DFT results

r²SCAN+U run on triclinic V(SO4)2 [P1] finished: hole effective mass along [1−10] = 6.8 m0, hole mass 22° off [11−1] = 29 m0
r²SCAN+rVV10 run on monoclinic K2TcI4Cl2 [C2/m] finished: hole effective mass along [010] = 0.53 m0, hole effective mass along [001] = 0.67 m0, effective hole mass m_h along the reciprocal axis a* = 6.9 m0
r²SCAN+rVV10 run on monoclinic Na3TbAc2S6 [C2/m] finished: hole eff. mass (25° from c) = 1.4 m0, hole effective mass along [010] = 2.6 m0, hole mass 10° off [101] = 3.1 m0
r²SCAN+U run on monoclinic NaPb2MoF8 [P2/m] finished: hole effective mass along [101] = 1.4 m0, hole mass 15° off [10−1] = 11 m0, hole effective mass along [010] = 35 m0
r²SCAN+rVV10 run on monoclinic C13H17BrO3 [P21] finished: m_h* (20° from a) = 3.0 m0, hole effective mass along [010] = 3.8 m0, hole effective mass at 20 degrees from the direction perpendicular to the ab plane = 7.7 m0
r²SCAN+rVV10 run on monoclinic Rb3ErAc2Se6 [C2/m] finished: hole eff. mass (a direction) = 0.88 m0, hole effective mass along [010] = 0.90 m0, effective mass of holes along c* = 3.5 m0
r²SCAN run on Na2CuCl4 [C2/m] finished: hole effective mass along [010] = 6.5 m0, hole mass 17° off [10−1] = 8.2 m0, hole mass 20° off [101] = 11 m0
r²SCAN+rVV10 run on rhombohedral Sc2CF2 [R-3m] finished: basal-plane hole effective mass = 1.4 m0
r²SCAN+rVV10 run on tetragonal CsPbI2F [P4/mmm] finished: basal-plane hole effective mass = 0.16 m0, hole effective mass along [001] = 0.48 m0
r²SCAN+rVV10 run on rhombohedral Tl3PaPu3S8 [R-3m] finished: basal-plane hole effective mass = 8.3 m0
r²SCAN run on monoclinic K3Pr2AcO6 [C2/m] finished: m_h* (5° from a) = 2.3 m0, hole effective mass along [010] = 3.0 m0, hole effective mass at 5 degrees from the direction perpendicular to the ab plane = 18 m0
r²SCAN+U run on orthorhombic Tl2InMoF6 [Pmmn] finished: hole eff. mass (a direction) = 2.1 m0, hole effective mass along [001] = 2.1 m0, hole effective mass along [010] = 3.2 m0